DFT results

Crystal	Space group	Functional	Remark	net spin moment [μ_B/atom]
CaAlSiH	P3m1	r²SCAN+rVV10	-	0.00
NeRh<sub>4</sub>P<sub>12</sub>	Im-3	r2SCAN	-	0.00
CaSnS<sub>2</sub>	R-3m	r2SCAN	-	0.00
Pb3TiO6	R3	r2SCAN	-	0.00
ordered Sr<sub>0.5</sub>Ca<sub>0.5</sub>S	R-3m	r2SCAN	-	0.00
Pt<sub>2</sub>Cd<sub>2</sub>In	P4/mbm	r2SCAN	-	0.00
YCu<sub>4</sub>Al<sub>8</sub>	I4/mmm	r2SCAN	-	0.00
Cu3Ge	Cmmm	r2SCAN	-	0.00
DyTl<sub>2</sub>In	P4/mmm	r2SCAN	4f moments left out	0.00
Sc<sub>2</sub>ZrN<sub>3</sub>	P4/nmm	r2SCAN	-	0.00
BaAu<sub>2</sub>H	P-6m2	r2SCAN	-	0.00
BaNi<sub>2</sub>Ge	Pmmn	r2SCAN	-	0.00
CrSeS	C2/m	r²SCAN+rVV10	-	0.00
PdGeS	R3	r2SCAN	-	0.00
KI<sub>3</sub>Cl<sub>2</sub>	P2<sub>1</sub>/m	r²SCAN+rVV10	-	0.00
BaSrNBr	R-3m	r²SCAN+rVV10	-	0.00
KNbO<sub>3</sub> (potassium niobate)	R3	r2SCAN	-	0.00
Rb<sub>3</sub>Lu<sub>2</sub>(AsO<sub>4</sub>)<sub>3</sub>	R-3c	r2SCAN	-	0.00
PrDyO2Te	P4/nmm	r2SCAN	4f moments left out	0.00
Li3FeMoO5	No. 1	r2SCAN	the magnetic order is undecided	0.17
Ti<sub>2</sub>NbB<sub>2</sub>	P4/mbm	r2SCAN	-	0.00
AgI3	P-6m2	r2SCAN	-	0.00
ordered CoSeI<sub>0.5</sub>Cl<sub>0.5</sub>	Pmm2	r²SCAN+rVV10	the magnetic order is undecided	0.01
γ-cadmium hydroxide	-	r²SCAN+D4	-	0.00